- C2HgN2Te2 (space group C2/m): r²SCAN+D3(BJ) calculated bandgap 1.31 eV